{"formula": "VNi2Si3", "sg": "Ibam", "xc": "rSCAN", "remark": "doubtful: it includes the strain energy of another functional's geometry", "formation energy [eV/atom]": -0.2}
{"formula": "Na2NiCuAs2", "sg": "P-6m2", "xc": "hybrid DFT (HSE06)", "formation energy [eV/atom]": -0.2}
{"formula": "RbLiAg2Te2", "sg": "P-3m1", "xc": "DFT (PBEsol)", "formation energy [eV/atom]": -0.6}
{"formula": "Fe2Pt5Ni3", "sg": "C2/m", "xc": "DFT (PBEsol)", "formation energy [eV/atom]": -0.1}
{"formula": "KFeF6", "sg": "R-3", "xc": "vdW-DF-cx", "remark": "doubtful: it includes the strain energy of another functional's geometry", "formation energy [eV/atom]": -2.4}
{"formula": "U2Ta", "sg": "I4/mmm", "xc": "DFT (PBEsol)", "formation energy [eV/atom]": 0.2}
{"formula": "Hf3Zr3PtCu", "sg": "R3", "xc": "hybrid DFT (HSE06)", "formation energy [eV/atom]": -0.2}
{"formula": "Cd2BiSbO6", "sg": "R-3", "xc": "hybrid DFT (HSE06)", "formation energy [eV/atom]": -1.2}
{"formula": "Ag2PbMo2O8", "sg": "R-3m", "xc": "DFT (r2SCAN)", "formation energy [eV/atom]": -1.6}
{"formula": "TaRh3B", "sg": "Pm-3m", "xc": "DFT (PBEsol)", "formation energy [eV/atom]": -0.3}
{"formula": "CrRuFeGa", "sg": "F-43m", "xc": "TM", "formation energy [eV/atom]": -0.1}
{"formula": "SnZnSe2", "sg": "P3m1", "xc": "PET-OMAD-S+D3(BJ) (machine-learned potential)", "formation energy [eV/atom]": -0.3}
{"formula": "ZrTiSi2", "sg": "Pmm2", "xc": "DFT-LDA", "remark": "doubtful: it includes the strain energy of another functional's geometry", "formation energy [eV/atom]": -0.6}
{"formula": "Y3Pd2Mg", "sg": "P4/mmm", "xc": "DFT (r2SCAN)", "formation energy [eV/atom]": -0.6}
{"formula": "RbBiSTe", "sg": "R3m", "xc": "DFT-LDA", "formation energy [eV/atom]": -0.8}
{"formula": "Y5Sn3N8", "sg": "R-3m", "xc": "DFT (PBEsol)", "formation energy [eV/atom]": -0.9}